Calculated properties

With HSE06-D3(BJ)//r2SCAN+rVV10, we obtain for butanal adsorbed on amorphous WO3 with 4.1 OH/nm² (model of the native oxide on W) (1.46 nm² cell) (remark: not checked against measurements; one patch of a glass that a learned potential made) a molecular adsorption energy (negative if bound) of -0.99 eV. Calculations on the reaction Mo(N(CH3)2)2* + H* → Mo(N(CH3)2)* + HN(CH3)2* on Si-terminated hexagonal MoSi2(10-11) with rev-vdW-DF2 (remark: this method missed its lab check; a lower path, on which other bonds change too, may exist) yield an activation barrier from the separately adsorbed reactants of 1.63 eV. Calculations on a nitrogen interstitial (N_i) in beta-Ga2O3 (charge +2, spin 1/2, about C1 symmetry, nucleus: O with 1 N at 1.30 Å and 2 Ga at 1.99 to 2.17 Å, 1.3 Å from the atom with the most spin) with r2SCAN on HSE06 geometries yield a quadrupole coupling eQVzz/h of ¹⁷O of -11.8 MHz and a net spin on the atom (in its Voronoi cell) of 0.142 electrons. Calculations on the reaction Mo((CH3)3CNH)((CH3)3CN)(NH2)* → Mo((CH3)3CN)2(NH2)* + H* on Mo/N-terminated β-Mo2N(001) with optB88-vdW//rev-vdW-DF2 (remark: the same calculation in rev-vdW-DF2 missed its lab check; the program warned about an electronic state; the barrier may be too low, as DFT didn't follow the whole path) yield an activation barrier from the adsorbed reactant of 0.80 eV. Calculations on GaN(10-10) with one OH on each top Ga and one H on each top N, with adsorbed AlCl3 (coverage 1.01 per nm², intact) with r2SCAN+rVV10 (remark: at best metastable, as a reacted form is lower in r2SCAN+rVV10) yield a net Bader charge on the adsorbate of 0.01 e and a vacuum level shift on adsorption of 1.07 eV. Calculations on the reactant-side complex in the vapor-phase reaction between Si(CH3)3(OCH3) and Si(OOH)(OSiH3)3 (product Si(CH3)3(OOSi(OSiH3)3), byproduct CH3OH) (singlet; second reactant: a molecular model of a hydroperoxide; surface modeled: silica) with ωB97X-D3(BJ) yield a H-O distance (bond that the reaction forms) of 1.74 Å and a H-O Mayer bond order (bond that the reaction forms) of 0.08. Calculations on R3m InGaZnO4 with Sn substituted for 4% of the In atoms (4.9×10²⁰ cm⁻³) (crystal with Ga and Zn in separate layers, periodic array of neutral dopants, at the undoped r2SCAN lattice, no spin-orbit coupling) with LAK on r2SCAN geometries (remark: the same calculation in HSE06 missed its lab check) yield a rise of the absorption edge (undoped host with as many electrons in rigid bands) of 0.766 eV, an optical effective mass (undoped host with as many electrons in rigid bands) of 0.359 m_e and a unscreened plasma energy (undoped host with as many electrons in rigid bands) of 1.37 eV. Calculations on an O atom (bonded to 1 In and 2 Zn; 3.83 Å from the defect) at interstitial H (charge -1; as a hydroxyl; nearest metals In at 2.5 Å, Zn at 2.6 Å, In at 2.6 Å, Ga at 2.8 Å and Zn at 2.8 Å) in amorphous InGaZnO4 (cooled at 3 K/ps) with LAK on r2SCAN geometries (remark: such values missed their lab check; a learned potential made the glass; it may ionize in a larger cell; metals trap two of the electrons, and in HSE06 such forms are almost never as stable as charge +1) yield a quadrupole coupling C_Q of ¹⁷O of 3.85 MHz. Calculations on the Σ53 (6-41)[11-2] symmetric tilt grain boundary in CsCl-type RuAl with PBEsol (remark: not checked against measurements) yield a grain boundary energy of 1.758 J/m². With RPBE//rev-vdW-DF2, we obtain for conversion of adsorbed cyclo[CCCHCHCH] to adsorbed CCHCHCHC on RhAl(110) terminated by both Al and Rh (remark: not checked against measurements) a reaction energy (each species adsorbed separately) of 0.31 eV. Calculations on an ordered monolayer of the phosphonic acid C11H25O3P (R-PO(OH)2 → RPO3H* + H*, R = undecyl, H* on a surface anion) on clean monoclinic HfO2(-111) with optB88-vdW on rev-vdW-DF2 geometries (remark: not checked against measurements; a small difference, which magnifies errors; at one density or more, a proton has passed between the heads, so the equation gives their average form; at one density or more, protons moved, so the layer isn't quite the equation's product) yield a reaction energy per added molecule (on going from 2.29 to 4.58 per nm², negative if favourable) of -3.1 eV. Calculations on P21/c ZrO2 co-doped with 3.12% Al and 3.12% Gd on the cation sublattice, charge-compensated by vacancies on 1.56% of O sites (stress-free, one quasi-random Zr30AlGdO63 cell) with r2SCAN yield a mean static permittivity (at fixed strain) of 20.1, a lowest principal static permittivity (at fixed strain) of 17.1, a middle principal static permittivity (at fixed strain) of 21.2 and a highest principal static permittivity (at fixed strain) of 22.1. With r2SCAN+rVV10, we obtain for a C atom (in C4H10AlO4; bonded to H, O and 2 C) of the adsorbed product of the step O-AlMe(OiPr)* + O3 → O-Al(OiPr)(OOOMe)* (earlier: AlMe2(OiPr) monomer binds at O-H and loses Me as CH4) on (101) face of alpha-cristobalite SiO2 carrying 4.9 hydroxyls per square nanometre as single silanols (coverage 0.61 per nm²) (remark: the product may have lower forms) a bond length C-H of 1.10 Å, a bond length C-O of 1.44 Å, a bond length C-C of 1.52 Å and a height above the adsorbate-free surface's top heavy atom of 2.2 Å. With r2SCAN+rVV10, we obtain for initially bare AlN(10-10), after adsorbing 19.4 H per nm² (0.93 nm² cell) (remark: a rebuilt layer, which a real surface needn't reach; from a provisional projection) a mean ICOHP of the intact back bonds to Al before the modification (surface N bonded to 1 H of the added atoms) of -6.42 eV and a mean ICOHP of the intact back bonds to Al after the modification (surface N bonded to 1 H of the added atoms) of -5.50 eV. With DD-PBE0, we obtain for an interstitial N2 molecule in amorphous In-Ga oxide (In:Ga = 1:5) (at a site beside a void where it rests at charge 0 as an N2 molecule, with N bonded to no metal, and N bonded to no metal, Fermi level at the conduction band minimum, against N2 gas) (remark: a learned potential made the glass; not checked against measurements; without dispersion; one site in one model) a formation energy (charge 0) of 0.83 eV. Calculations on *CH3C(CH)CH3 → *CH3C(C)CH3 + *H over Ru(0001) with optB88-vdW//rev-vdW-DF2 (remark: the same calculation in rev-vdW-DF2 missed its lab check) yield an activation barrier from the adsorbed reactant of 0.12 eV. Calculations on the decomposition SiN(CH3)2* ⟶ N(CH3)2* + Si* over Si-terminated Mo3Si(110) with optB88-vdW//rev-vdW-DF2 (remark: not checked against measurements) yield a reaction energy (each species adsorbed separately) of -0.08 eV. Calculations on Hf on Ge's site in diamond-cubic Ge in Fd-3m (with the pure elements as reservoirs) with rev-vdW-DF2 with HSE06 band edges (remark: an unsure finite-size correction; not checked against measurements) yield a formation energy with Fermi level in mid gap of 1.41 eV and a most stable charge with Fermi level in mid gap of 0.00 e. With r2SCAN, we obtain for a substitutional sulfur impurity (SCu) in Cu in Fm-3m, no. 225 (108-site supercell) (remark: so small an offset may be numerical) a displacement of S off the lattice site of 0.05 Å. Calculations on the gas-phase reaction SiH3(OEt) → SiH3(OH) + C2H4 with r2SCAN-D4//PBE0-D3(BJ) (remark: not checked against measurements) yield an activation enthalpy at 298 K (one step) of 242.4 kJ/mol. With r2SCAN + T-matrix and Boltzmann transport, we obtain for a ruthenium atom occupying a silicon lattice site (RuSi) in beta-SiC (neutral, 1e20 defects/cm³) (remark: this method missed its lab check; may not be converged in the phonon mesh) a lattice thermal conductivity at 300 K (with only the defect's mass change) of 226 W/(m K) and a lattice thermal conductivity at 300 K (with only the defect's force-constant change) of 351 W/(m K). Calculations on *SiF(CH3)3 → *Si(CH3)3 + *F over Ir(111) with r2SCAN+rVV10//rev-vdW-DF2 (remark: not checked against measurements) yield a reaction energy (each species adsorbed separately) of 0.52 eV. Calculations on Al at the Σ5 (001) twist grain boundary in bcc Mo (1.01 solute atoms per nm²) with RPBE (remark: the same calculation in r2SCAN missed its lab check) yield a segregation energy from its most stable site in bulk Mo (negative if bound) (most stable site) of -0.24 eV. With r2SCAN on r2SCAN+rVV10 geometries, we obtain for the reaction Si-H + HCl → Si-Cl + H2 of one molecule with one Si-H bond in hydrogenated a-SiC containing 42 atom % H (Si40C44H60 supercell) (at one 1.49 Å bond picked for a low transition state, with the attacked Si bonded to 1 H and 3 C, and the leaving H to 1 Si) (remark: barely checked against measurements; the glass is a bond-switching model; probably about 0.2 eV too low, to judge by coupled cluster on molecules) a transition-state energy (relative to the free gas and the empty glass) of 1.00 eV and an activation barrier (from the molecule's lowest state beside the bond) of 0.90 eV. With ωB97X-D3(BJ), we obtain for gaseous GaH(AsH3)⁻ (doublet, anion of: (arsine)hydridogallium) a zero-point energy of 0.727 eV, a lowest harmonic wavenumber of 120 cm-1 and a highest harmonic wavenumber of 2216 cm-1. With r2SCAN+rVV10, we obtain for one Ni atom on free-standing graphene with a six-atom hole (one ring) whose 6 rim atoms are replaced by O (remark: this method missed its lab check) a binding energy (at its deepest site, against the free atom, positive if bound) of 1.40 eV, an energy relative to bulk Ni (at its deepest site) of 3.44 eV and an energy relative to an adatom on the pristine sheet (at its deepest site) of -0.21 eV. With ωB97X-D3(BJ), we obtain for gaseous Si(allyl)(OMe)3⁺ (doublet, rearranged, cation of: (allyl)trimethoxysilane) a Hirshfeld charge on the Si atom of 0.58 e and a Hirshfeld spin population on the Si atom of 0.07. Calculations on the gas-phase dissociative electron attachment e⁻ + InEt3 → InEt2⁻ + C2H5 with r2SCAN-D4//ωB97X-D3(BJ) (remark: not checked against measurements) yield a thermochemical threshold energy at 0 K of 0.92 eV. With PBEsol, we obtain for polar Pca2₁ ZrO2 with cation-site fractions of 6.25% La and 6.25% Nb (stress-free, one quasi-random Zr28La2Nb2O64 cell, uniform polarization reversal through the tetragonal structure) (remark: the same calculation in r2SCAN+rVV10 missed its lab check; probably an upper bound; real films switch at far lower fields) an intrinsic coercive field from the path's steepest slope (forward) of 6.9 MV/cm and an intrinsic coercive field from the path's steepest slope (backward) of 8.0 MV/cm. Calculations on Zr on W's site in 2H-WS2 in P63/mmc (with the pure elements as reservoirs) with r2SCAN+rVV10 with HSE06 band edges (remark: not checked against measurements) yield a formation energy with Fermi level in mid gap of -1.49 eV and a most stable charge with Fermi level in mid gap of -1 e. With r2SCAN on r2SCAN+rVV10 geometries, we obtain for an N atom (in C2H6N; bonded to 2 C, and to Al of the surface) of reacted SiMe2(NMe2)2 (split into C4H12NSi (on Al and O) and C2H6N (on Al)) on clean (0001)-oriented α-Al2O3 surface (coverage 0.73 per nm²) (remark: other products may be lower) a Bader charge of N (ground state) of -1.48 e, a Bader charge of N (with the core hole, counting its charge) of -1.30 e and an adsorbate's gain of Bader electrons with the core hole (which overstates the charge transfer) of 0.13. With r2SCAN+rVV10, we obtain for interstitial P in In3AlAs4 in P-43m (an ordered alloy) a distance from the P atom to its nearest neighbour, As (charge +1) of 2.34 Å and a distance from the P atom to its nearest neighbour, As (charge 0) of 2.30 Å.